Computed values

Within r²SCAN+rVV10//rev-vdW-DF2, the elementary reaction Si2Cl6* → SiCl2SiCl3* + Cl* on Si-terminated MoSi2(112) (tetragonal phase) at a preadsorbed Si coverage of 16.9 nm⁻² (cell cross-section 1.24 nm^2) (remark: the same calculation in rev-vdW-DF2 missed its lab check on clean surfaces' barriers; the surface itself rearranges; the layer rearranges into a lower form than its reference; the layer has a lower arrangement that the search missed; counts from the reactant's rearranged layer; DFT didn't follow the whole path) is found to have an E_a from the adsorbed reactant of 0.25 eV.
An O atom (bonded to 2 In and 1 Ga at 1.82 to 2.10 Å) in amorphous indium gallium zinc oxide with an atomic ratio of In:Ga:Zn = 3:2:1 (defect-free, melt-quenched sample 8) was studied in HSE06 on r²SCAN geometries (remark: such values missed their lab check; a learned potential made the glass), where its ¹⁷O quadrupole coupling constant (C_Q) equals 4.35 MHz.
the reaction of Pt(CH2CHCH2)2 with CH3CH2OH to form Pt(CH2CHCH2)(CH3CH2O) and CH3CHCH2 in the gas phase was studied in PW6B95-D3(BJ)//ωB97X-D3(BJ) (remark: the same calculation in ωB97M-V missed its lab check on activation energies), where its activation enthalpy ΔH‡ at 298 K for the singlet pathway from isolated reactants equals 62.4 kJ mol⁻¹.
A gain peak (mostly the symmetric C-H stretch of CH3 bonded to Si) in the infrared difference spectrum (after less before, reacting groups only, field normal to the surface, 20 cm-1 line width) of the step SiHMe3 → SiMe3* + H* on clean (0001) surface of ruthenium (supercell cross-section 1.0 nm²) was studied in r²SCAN+rVV10 (remark: such values missed their lab check in r2SCAN+rVV10; the product may have lower forms), where its ν̃_harm equals 2995 cm-1.
Within PBE0-D3(BJ) on r²SCAN+rVV10 geometries, one Cl2 molecule in amorphous TiSi2O6 (at one cell's bottleneck, in a ring of 4 Ti, 5 Si and 9 O atoms, centred 2.2 Å from the nearest atom of the undisturbed glass, closest contact Cl to O 2.61 Å) (remark: not checked against measurements; a learned potential made the glass; bonds of the glass change; for the intact gas, which may also react with the glass; counted from a lower form of the glass; a lower path may be missing) is found to have a gas permeation barrier, taken as the maximum insertion energy along the easiest path through the glass with respect to the free gas of 2.19 eV and an E_a for diffusion (highest transition state on the easiest route through the glass vs. the most stable site) of 2.08 eV.
Within r²SCAN, interstitial N at the Si-core 90° Lomer dislocation in SiC (silicon carbide) [F-43m] (Burgers vector 1/2⟨110⟩, line along ⟨110⟩, glide plane (001), core structure: 5/7 ring, one defect per 12.3 Å of line) (remark: the crystal between the cell's cores is strongly sheared) is found to have a d_min(N–X) in bulk, X = any neighboring atom, charge state +1 of 1.32 Å, a Löwdin atomic charge on N in the bulk (q = +1) of -0.62 e and a Hirshfeld-projected atomic moment of nitrogen in the bulk for defect charge +1 of 0.11 μB.
Bi impurity in Pd2Si (palladium silicide) [P-62m] (chemical-potential range limited by precipitation of the pure elements or by vacancies forming spontaneously, without other compounds as competing phases) was studied in r²SCAN (remark: this method missed its lab check; this route is in doubt), where its Pd-rich equilibrium activation enthalpy of diffusion via V_Pd, with its most stable site as the zero of energy equals 5.20 eV and its equilibrium activation energy Q for diffusion via Pd vacancies in the Si-rich limit, measured from its lowest-energy site equals 1.33 eV.
Y on Ru's site in amorphous Ru70Ta30 (mean over sites) was studied in PBEsol on r²SCAN geometries (remark: not checked against measurements; a learned potential made the glass), where its substitutional energy with respect to bulk yttrium and bulk ruthenium equals 0.81 eV.
Within LAK on r²SCAN geometries, an O atom (bonded to 1 In and 3 Zn; 2.94 Å from the defect) at interstitial H (charge -1; as H on metal; nearest metals In at 1.8 Å, Zn at 1.9 Å, Zn at 2.5 Å, Zn at 3.0 Å and Zn at 3.0 Å) in amorphous indium gallium zinc oxide with an atomic ratio of In:Ga:Zn = 1:3:6 (remark: such values missed their lab check; a learned potential made the glass; usually not the lowest form at this charge) is found to have a ¹⁷O quadrupole coupling constant (C_Q) of 1.88 MHz.
Within r²SCAN+rVV10, Ti_n (n = 4) on bare rutile-phase TiO2(110) (lowest-lying isomer found, unreacted with the support) (remark: this method missed its lab check; the intact adatom is only metastable; a larger cell may hold a lower, longer shape; rests on an intact structure that is metastable against reacting with the surface; its magnetic state differs between methods; depends on the slab's thickness) is found to have a binding energy per atom relative to isolated adatoms (positive = bound) of -0.29 eV and a detachment energy of one atom to an isolated adatom of -0.08 eV.
Within DD-PBE0 on HSE06 geometries, Ti_Hf-H_i in ferroelectric orthorhombic hafnium oxide (charge +2, spin 1/2, about C1 symmetry, nucleus: O with 1 Ti at 1.89 Å and 2 Hf at 2.23 to 2.55 Å, 2.23 Å from the atom with the most spin) (remark: the electron may be partly the host's own) is found to have an isotropic hyperfine interaction with the oxygen-17 nucleus of -47.8 MHz, an anisotropic ¹⁷O hyperfine coupling constant b (A∥ = a + 2b) of -71.9 MHz, a C_Q(¹⁷O) of -6.60 MHz and a spin density integrated over the atom's Voronoi cell of 0.454 electrons.
Within PBEsol on HSE06 geometries, Sn on Si's site next to interstitial Cu in alpha-quartz SiO2 [P3221] (charge +2, spin 1/2, about C1 symmetry, nucleus: Si with 4 O at 1.57 to 1.68 Å, 2.75 Å from the atom with the most spin) is found to have a spin density integrated over the atom's Voronoi cell of -0.001 electrons.
Within PBEsol ΔSCF on r²SCAN+rVV10 geometries, an Al atom (in C2H6Al; bonded to 2 C, and to O of the surface) of reacted AlMe3 (split into C2H7AlO (with OH from the slab, with no bond to the surface) and CH3 (on Si)) on Si0.5Ge0.5(100) with Si–OH and Ge–H on every dimer, alternating sides along the dimer row (coverage = 0.82/nm2) (remark: not checked against measurements; one random arrangement of the alloy; other products may be lower) is found to have a XPS chemical shift of Al 2p3/2 with respect to Al bound to 3 C in gaseous trimethylaluminium of -1.61 eV.
Sc migration by the vacancy mechanism in TiSi2 [Fddd] (on Ti's site, paired with a vacancy of Ti, axes a < b < c) was studied in RPBE on r²SCAN geometries (remark: the same calculation in r2SCAN missed its lab check; an upper bound), where its activation energy for diffusion with a frozen-in vacancy concentration equals 3.57 eV.
a V_S–F complex near the a-HfO2/1L-WS2 interface (at a depth of 1.5 Å in single-layer WS2 from interface 1) was studied in TASK (remark: one site in one model; one charge is only metastable; includes a wider rearrangement of the stack; its depth differs with its charge; the same calculation in HSE06 missed its lab check), where its CTL (0/-2) referenced to the VBM of single-layer WS2 equals 1.83 eV and its CTL (-2/-3) referenced to the VBM of single-layer WS2 equals 2.09 eV.
The reaction Si-O + H2 → Si-H + H-O of one molecule with one Si-O bond in Hf2Si2O5N2 glass (at one 1.63 Å bond picked for a low product, with the attacked Si bonded to 1 O and 3 N, and the leaving O to 1 Si and 2 Hf at angles of 123° and 126° to the bond, in the product) was studied in r²SCAN+rVV10 (remark: a learned potential made the glass; other bonds change too), where its net Bader charge of the silicon atom under attack equals 3.00 e, its partial charge (Bader) on the leaving O equals -1.35 e, its net Bader charge on the reacting molecule's attacking H equals -0.70 e and its Bader charge of the transferred hydrogen equals 0.66 e.